First-principles data

Task: estimate the hybrid DFT (HSE06) result for an AuPt2La2(1 0 0) slab in P4/mbm (11.5 Å thick).
Answer: E_vac − E_F 3.01 eV

Task: estimate the OFR2 result for a neutral missing Al atom (next to 8 Co) in Al4NiCo3 in P4/mmm (32 atoms per supercell, pure elements as reference) (remark: doubtful: it includes the strain energy of another functional's geometry).
Answer: E_f 3.47 eV